First-principles data

## W2MoSi6 in #12
MACE-MPA-0 (machine-learned potential) results
remark: without LO-TO splitting
maximum zone-center phonon frequency (no LO-TO splitting): 397 1/cm